Calculated properties

- LuSeS2 (space group No. 63): r2SCAN, from the optical spectrum ħω_p (Drude) 7.01 eV
- LiZn2Ge (space group No. 225): r2SCAN, from the optical spectrum ħω_p (Drude) 7.93 eV
- Au3Zn (space group No. 139): r2SCAN, from the optical spectrum ħω_p (Drude) 6.85 eV
- In3Sb2Te3 (space group No. 166): r2SCAN+rVV10, from the optical spectrum ħω_p (Drude) 5.35 eV
- Cu2Al3 (space group No. 164): r2SCAN, from the optical spectrum ħω_p (Drude) 6.19 eV
- MgPd2Ga (space group Fm-3m), wavelength: 633, thickness: 10: PBEsol, from the optical spectrum ħω_p (Drude) 7.62 eV
- LaPtP (space group P63/mmc), wavelength: 633, thickness: 10: r2SCAN, from the optical spectrum ħω_p (Drude) 2.72 eV
- LiSn2 (space group P4/mmm): r2SCAN, from the optical spectrum ħω_p (Drude) 8.18 eV